Computed values

crystal & symmetry & system & functional & result \\
\hline
Al3Ir & P63/mmc, no. 194 & unsupported Ø 0.92 nm nanowire with [10-10] axial orientation, made, 32 atoms per repeat, as Al24Ir8 & r²SCAN & fraction of bulk bonds broken in the ideal cut (bond cutoff 3.06 Å) 25 %; fraction of atoms with CN < CN_bulk in the ideal bulk-truncated structure 75 % \\
Mo3Si (trimolybdenum silicide) & Pm-3n, no. 223 & unsupported Ø 0.43 nm nanowire with [110] axial orientation, made, 7 atoms per repeat, as Mo5Si2 & r²SCAN & fraction of bulk bonds broken in the ideal cut (bond cutoff 3.28 Å) 62 %; fraction of atoms with CN < CN_bulk in the ideal bulk-truncated structure 100 % \\